DFT results

Compound & Symmetry & System & Theory & Remark & Result & lab value \\
\hline
K$_3$Mg$_2$F$_7$ & I4/mmm, tetragonal & biaxially strained by -2% in the (001) plane & r2SCAN meta-GGA & - & hole conductivity effective mass (directional harmonic mean) 3.446 m₀; ΔE vs. the undeformed cell 5.938 meV/atom; mean in-plane stress σ$_∥$ (positive = tensile) -3.171 GPa & - \\
C$_{24}$H$_{16}$ & P2$_1$, monoclinic & - & rVV10 & doubtful & hole conductivity effective mass (directional harmonic mean) 3.622 m₀ & - \\
Sn$_3$S$_2$Se$_4$ & P3m1, trigonal & - & rev-vdW-DF2 & - & hole conductivity effective mass (directional harmonic mean) 0.634 m₀; ΔE relative to the P$\bar{3}$m1 ordered structure (33% unlike pairs) -0.300 meV/atom & - \\
TiO$_2$-B & - & [100] axis strained uniaxially by -1% & GFN1-xTB (tight binding) & doubtful & hole conductivity effective mass (directional harmonic mean) 3.027 m₀ & unstrained TiO2 (anatase, I41/amd): hole mass 0.8 m_e \\
C & C2/m, monoclinic & [100] axis strained uniaxially by +1% & r2SCAN meta-GGA & - & hole conductivity effective mass (directional harmonic mean) 0.503 m₀; ΔE vs. the undeformed cell 2.069 meV/atom; tension-positive uniaxial stress 11.21 GPa & C (diamond, Fd-3m): hole mass 1.1 m_e (single crystal, effective mass from Hall data, natural p-type, Hall measurements) \\
ordered Al$_{0.625}$Ga$_{0.375}$N & C222, orthorhombic & - & DFT-LDA & - & hole conductivity effective mass (directional harmonic mean) 0.738 m₀ & - \\
CS$_2$ & Pbcn, orthorhombic & at p = 2 GPa & r²SCAN+D3(BJ) & - & hole conductivity effective mass (directional harmonic mean) 0.843 m₀ & - \\
NaO$_2$Br & C2/c, monoclinic & in the NaO$_2$Cl lattice & DFT (PBEsol) & - & hole conductivity effective mass (directional harmonic mean) 3.039 m₀; Voigt–Reuss–Hill shear modulus 14.70 GPa; aggregate Young's modulus Y (VRH) 38.29 GPa; VRH Poisson's ratio 0.303; longitudinal sound velocity v$_l$ (polycrystalline) 3.721 km s⁻¹ & - \\